Simulation summary

CaAu11In [C2/m] by r²SCAN -> average interband contribution to Im(ε) in the 800–2500 nm range 44
KRbAs$_2$O$_6$ [C2/c, no. 15] by r²SCAN shifted to the HSE06 gap -> RI (long-wavelength limit) 1.64, ε$_{inf}$ 2.69, n at 589 nm 1.66, birefringence Δn at long wavelengths 0.069, Δn at 589 nm 0.071, Abbe number 49